Simulation summary

| formula | space group | case | method | remark | residual resistivity of one spin channel alone (spin parallel to the starting moments) [μΩ cm] | residual resistivity of one spin channel alone (spin antiparallel to the starting moments) [μΩ cm] |
|---|---|---|---|---|---|---|
| Co (cobalt metal) | #194 | N atoms randomly occupying interstitial sites, 6.2 per 100 lattice sites, begun with parallel moments, atoms at rest, averaged over directions | LDA + Kubo-Greenwood on PBEsol geometries | not checked against measurements; functionals differ widely on it | 85 | 87 |